First-principles data

crystal; symmetry; system; measured; functional; result
Zr₂TiAu; P4/mmm, #123; -; -; r2SCAN; "resistivity–mean free path product in the basal plane 14.35 10⁻¹⁶ Ω m²; ρ_0 × λ (∥ c) 24.74 10⁻¹⁶ Ω m²"
ZrVAl₂; P4/mmm, #123; same cell size and shape as TiVAl₂; -; r2SCAN; "resistivity–mean free path product in the basal plane 11.11 10⁻¹⁶ Ω m²; ρ_0 × λ (∥ c) 10.13 10⁻¹⁶ Ω m²"
cubic ZrN; -; uniaxially strained by -2.4% along [001]; -; r2SCAN; "resistivity–mean free path product in the basal plane 6.780 10⁻¹⁶ Ω m²; ρ_0 × λ (∥ c) 6.399 10⁻¹⁶ Ω m²; E_strain 12.54 meV atom⁻¹; uniaxial stress (+ tensile, − compressive) -14.32 GPa"
Ti₃Sn; P4/mmm, #123; -; -; PBEsol; "resistivity–mean free path product in the basal plane 11.65 10⁻¹⁶ Ω m²; ρ_0 × λ (∥ c) 11.93 10⁻¹⁶ Ω m²"
Au; -; uniaxially strained by -3% along [001]; -; PBEsol; "resistivity–mean free path product in the basal plane 8.284 10⁻¹⁶ Ω m²; ρ_0 × λ (∥ c) 8.566 10⁻¹⁶ Ω m²"
NiSnTe₂; R3̄m, #166; -; -; r2SCAN; "resistivity–mean free path product in the basal plane 9.790 10⁻¹⁶ Ω m²; ρ_0 × λ (∥ c) 8.154 10⁻¹⁶ Ω m²"
NbGe; P6₃/mmc, #194; same cell size and shape as HfGe; -; r2SCAN; "resistivity–mean free path product in the basal plane 9.662 10⁻¹⁶ Ω m²; ρ_0 × λ (∥ c) 6.233 10⁻¹⁶ Ω m²"
LaScSbTe; R3m, #160; same cell size and shape as LaYSbTe; -; r2SCAN; "resistivity–mean free path product in the basal plane 22.00 10⁻¹⁶ Ω m²; ρ_0 × λ (∥ c) 21.59 10⁻¹⁶ Ω m²"
Pt3Cu; P4/mmm; on the lattice of Au3Cu; -; PBEsol; "resistivity–mean free path product in the basal plane 5.300 10⁻¹⁶ Ω m²; ρ_0 × λ (∥ c) 6.433 10⁻¹⁶ Ω m²"
InGaAsSb; P4mm, #99; -0.75% isotropic strain within the (001) plane; -; PBEsol; "resistivity–mean free path product in the basal plane 10.46 10⁻¹⁶ Ω m²; ρ_0 × λ (∥ c) 44.28 10⁻¹⁶ Ω m²; E_strain 0.824 meV atom⁻¹; average in-plane normal stress (+ tensile, − compressive) -0.714 GPa"
NiSi₂; Fm3̄m, #225; +3.6% isotropic strain within the (111) plane; -; r2SCAN+rVV10; "resistivity–mean free path product in the basal plane 11.83 10⁻¹⁶ Ω m²; ρ_0 × λ (∥ c) 15.38 10⁻¹⁶ Ω m²; E_strain 30.83 meV atom⁻¹; average in-plane normal stress (+ tensile, − compressive) 9.982 GPa"
Mg₃Rh₂Cu; P4/mmm, #123; -; -; PBEsol; "resistivity–mean free path product in the basal plane 12.56 10⁻¹⁶ Ω m²; ρ_0 × λ (∥ c) 12.04 10⁻¹⁶ Ω m²; ν (Hill average) 0.287; longitudinal wave speed c_L in a polycrystal 5.266 km/s; polycrystalline transverse sound velocity 2.879 km/s; elastic-constant Debye temperature T_D 389.8 K"
CuRh₂; P3̄m1, #164; same cell size and shape as IrRh₂; -; PBEsol; "resistivity–mean free path product in the basal plane 5.559 10⁻¹⁶ Ω m²; ρ_0 × λ (∥ c) 6.891 10⁻¹⁶ Ω m²"
Y₃GeTe₂; P3̄m1, #164; -; -; PBEsol; "resistivity–mean free path product in the basal plane 22.84 10⁻¹⁶ Ω m²; ρ_0 × λ (∥ c) 22.49 10⁻¹⁶ Ω m²; ν (Hill average) 0.254; longitudinal wave speed c_L in a polycrystal 4.404 km/s; polycrystalline transverse sound velocity 2.529 km/s; elastic-constant Debye temperature T_D 278.5 K"
OsB2; P63/mmc; -; OsB2 (Pmmn): Debye temperature = 550 K; PBEsol; "resistivity–mean free path product in the basal plane 18.55 10⁻¹⁶ Ω m²; ρ_0 × λ (∥ c) 10.59 10⁻¹⁶ Ω m²; ν (Hill average) 0.258; longitudinal wave speed c_L in a polycrystal 6.775 km/s; polycrystalline transverse sound velocity 3.869 km/s; elastic-constant Debye temperature T_D 616.6 K"
BaAu₂ZnGa; I4̄m2, #119; -; -; PBEsol; "resistivity–mean free path product in the basal plane 12.31 10⁻¹⁶ Ω m²; ρ_0 × λ (∥ c) 31.63 10⁻¹⁶ Ω m²; ν (Hill average) 0.413; longitudinal wave speed c_L in a polycrystal 2.969 km/s; polycrystalline transverse sound velocity 1.141 km/s; elastic-constant Debye temperature T_D 137.0 K"